We ran PBE on Sc2Y3AlN6 [P2/m, No. 10] (remark: doubtful: the gap is so narrow that the bands may be inverted) and found that its mean electron effective mass is 0.24 electron masses.
When Si2CO6 [C2, No. 5] ([010] axis strained uniaxially by +2.4%) is calculated with PBE+D3, the mean electron effective mass is 0.55 electron masses.
When GeBr4 [P21/c] (at 3 GPa) is calculated with r2SCAN+D3(BJ) (remark: doubtful), the mean electron effective mass is 2.18 electron masses.
When Ga2AlAs3 [P3m1] (on the lattice of Ga2AlP3) is calculated with PBE, the mean electron effective mass is 0.34 electron masses.
We ran PBEsol on ordered CuIn0.75Ga0.25O2 [P2/m, No. 10] and found that its mean electron effective mass is 0.47 electron masses.
When ordered CsSnCl1.5Br1.5 [Pmmm, No. 47] is calculated with PBE+D3, the mean electron effective mass is 0.11 electron masses.
When KNbS3 [R3m, No. 160] is calculated with PBE (remark: doubtful: the gap is so narrow that the bands may be inverted), the mean electron effective mass is 0.43 electron masses.
We ran WC on PbMgSeTe [P3m1, No. 156] (at the lattice parameters of PbCdSeTe) and found that its mean electron effective mass is 0.40 electron masses.